Simulation summary

Fe$_{17}$Ti$_{7}$Si$_{8}$ (space group Fm$\bar{3}$m)
functional: DFT-r2SCAN
max. atomic moment: 2.93 μB
net magnetization: 0.13 T
spin polarization ratio at the Fermi energy (absolute value): 100 %
energy of the lowest non-ferromagnetic order relative to the ferromagnetic state: 11 meV per magnetic atom

V$_{3}$FeO$_{8}$ (space group P1)
functional: r²SCAN+U
max. atomic moment: 3.95 μB
net magnetization: 0.29 T
energy of the lowest non-ferromagnetic order relative to the ferromagnetic state: -35 meV per magnetic atom

Ti$_{2}$Cu$_{3}$Na$_{6}$GeO$_{12}$ (space group C2/m)
functional: r²SCAN+U
remark: the magnetic order is undecided
max. atomic moment: 0.69 μB
net magnetization: 0.14 T
energy of the lowest non-ferromagnetic order relative to the ferromagnetic state: 0.0 meV per magnetic atom

Ag$_{4}$Ni$_{2}$Te$_{2}$O$_{9}$ (space group Cm)
functional: r²SCAN+U
max. atomic moment: 1.68 μB
net magnetization: 0.00 T
energy of the lowest non-ferromagnetic order relative to the ferromagnetic state: -6 meV per magnetic atom

Pd$_{3}$Ni$_{2}$ (space group P$\bar{1}$)
functional: DFT-r2SCAN
max. atomic moment: 1.07 μB
net magnetization: 0.49 T
spin polarization ratio at the Fermi energy (absolute value): 66 %
energy of the lowest non-ferromagnetic order relative to the ferromagnetic state: 51 meV per magnetic atom

PtCoO$_{3}$ (space group R$\bar{3}$)
functional: r²SCAN+U
max. atomic moment: 2.55 μB
net magnetization: 0.00 T
energy of the lowest non-ferromagnetic order relative to the ferromagnetic state: -5 meV per magnetic atom

Ni$_{5}$SbAs (space group P4/mmm)
functional: DFT-r2SCAN
remark: the magnetic order is undecided
max. atomic moment: 0.11 μB
net magnetization: 0.06 T
spin polarization ratio at the Fermi energy (absolute value): 5 %
energy of the lowest non-ferromagnetic order relative to the ferromagnetic state: 1 meV per magnetic atom

Mo$_{7}$N$_{8}$ (space group P2/m)
functional: DFT-r2SCAN
max. atomic moment: 0.89 μB
net magnetization: 0.00 T
spin polarization ratio at the Fermi energy (absolute value): 0.00 %
energy of the lowest non-ferromagnetic order relative to the ferromagnetic state: -67 meV per magnetic atom

Ti2Be3Si (space group R-3m)
functional: DFT-r2SCAN
max. atomic moment: 0.60 μB
net magnetization: 0.00 T
spin polarization ratio at the Fermi energy (absolute value): 0.00 %
energy of the lowest non-ferromagnetic order relative to the ferromagnetic state: -13 meV per magnetic atom

Ni$_{3}$Co$_{2}$Fe (space group Cmmm)
functional: DFT-r2SCAN
max. atomic moment: 3.04 μB
net magnetization: 1.57 T
spin polarization ratio at the Fermi energy (absolute value): 62 %
energy of the lowest non-ferromagnetic order relative to the ferromagnetic state: 111 meV per magnetic atom

W4PCl11 (space group C2/m)
functional: r²SCAN+U+rVV10
max. atomic moment: 1.75 μB
net magnetization: 0.00 T
energy of the lowest non-ferromagnetic order relative to the ferromagnetic state: -212 meV per magnetic atom

Mo3O6F2 (space group P2/m)
functional: DFT-r2SCAN
max. atomic moment: 0.47 μB
net magnetization: 0.06 T
spin polarization ratio at the Fermi energy (absolute value): 26 %

Al$_{2}$Ir$_{4}$CoMn (space group P4/mmm)
functional: DFT-r2SCAN
max. atomic moment: 3.65 μB
net magnetization: 0.00 T
spin polarization ratio at the Fermi energy (absolute value): 0.00 %
energy of the lowest non-ferromagnetic order relative to the ferromagnetic state: -11 meV per magnetic atom

Ni$_{2}$CuLa$_{3}$O$_{9}$ (space group P$\bar{3}$c1)
functional: DFT-r2SCAN
max. atomic moment: 0.69 μB
net magnetization: 0.00 T
spin polarization ratio at the Fermi energy (absolute value): 100 %

MoO$_{2}$F (space group P4/mmm)
functional: DFT-r2SCAN
max. atomic moment: 0.48 μB
net magnetization: 0.00 T
spin polarization ratio at the Fermi energy (absolute value): 0.00 %
energy of the lowest non-ferromagnetic order relative to the ferromagnetic state: -20 meV per magnetic atom

Sn$_{2}$Co$_{3}$Ge (space group P6/mmm)
functional: DFT-r2SCAN
max. atomic moment: 1.15 μB
net magnetization: 0.00 T
spin polarization ratio at the Fermi energy (absolute value): 0.00 %
energy of the lowest non-ferromagnetic order relative to the ferromagnetic state: -45 meV per magnetic atom

MnSrSbO$_{6}$ (space group P312)
functional: DFT-r2SCAN
max. atomic moment: 2.00 μB
net magnetization: 0.19 T
energy of the lowest non-ferromagnetic order relative to the ferromagnetic state: 14 meV per magnetic atom

CuLi$_{2}$O$_{3}$ (space group C2/m)
functional: DFT-r2SCAN
max. atomic moment: 0.50 μB
net magnetization: 0.00 T
spin polarization ratio at the Fermi energy (absolute value): 0.00 %
energy of the lowest non-ferromagnetic order relative to the ferromagnetic state: -10 meV per magnetic atom

VTa$_{3}$Sr$_{4}$O$_{12}$ (space group C2/m)
functional: DFT-r2SCAN
max. atomic moment: 1.91 μB
net magnetization: 0.09 T
spin polarization ratio at the Fermi energy (absolute value): 88 %

Zn$_{3}$Fe (space group P6$_{3}$/mmc)
functional: DFT-r2SCAN
max. atomic moment: 2.72 μB
net magnetization: 0.00 T
spin polarization ratio at the Fermi energy (absolute value): 0.00 %
energy of the lowest non-ferromagnetic order relative to the ferromagnetic state: -23 meV per magnetic atom

NpLa$_{2}$O$_{4}$S (space group R$\bar{3}$m)
functional: r²SCAN+U
remark: the magnetic order is undecided
max. atomic moment: 2.69 μB
net magnetization: 0.25 T
energy of the lowest non-ferromagnetic order relative to the ferromagnetic state: 0.0 meV per magnetic atom

TiSBr (space group Pmmn)
functional: r²SCAN+rVV10
max. atomic moment: 0.51 μB
net magnetization: 0.00 T
spin polarization ratio at the Fermi energy (absolute value): 0.00 %
energy of the lowest non-ferromagnetic order relative to the ferromagnetic state: -13 meV per magnetic atom

CrGa$_{5}$Mn$_{4}$Ag$_{5}$Te$_{15}$ (space group Cm)
functional: DFT-HSE06
max. atomic moment: 4.45 μB
net magnetization: 0.05 T
energy of the lowest non-ferromagnetic order relative to the ferromagnetic state: -24 meV per magnetic atom

NaMn2FeO6 (space group C2/m)
functional: r²SCAN+U
remark: the magnetic order is undecided
max. atomic moment: 3.95 μB
net magnetization: 0.09 T
energy of the lowest non-ferromagnetic order relative to the ferromagnetic state: -41 meV per magnetic atom